Computed values

crystal  symmetry  method  result
Ta24InSe7  P4mm  r2SCAN+rVV10  density ρ 14.06 g/cc; signed distance to the hull of all other phases (positive above) 22 meV atom⁻¹; atomization energy per atom 7.27 eV per atom; density of states at the Fermi energy 0.56 per eV per atom
potassium disilicate  Cmme  r2SCAN  Wulff-shape surface energy Σγ_hkl A_hkl/ΣA_hkl 0.26 J/m^2; relative area of the most exposed facet family in the Wulff construction 43 %; degree of flatness of the equilibrium particle shape 1.02; Wulff shape elongation 2.76; equilibrium morphology sphericity 0.73; nanoparticle formation energy (size 5 nm) -2.665 eV per atom
Ba4Ir3O10  Cmce  r2SCAN  density ρ 8.41 g/cc; signed distance to the hull of all other phases (positive above) -7 meV atom⁻¹; atomization energy per atom 5.38 eV per atom; density of states at the Fermi energy 0.07 per eV per atom
GeSbO3(AsO4)  P-1  G0W0 with spin-orbit coupling  calculated band-gap energy 5.41 eV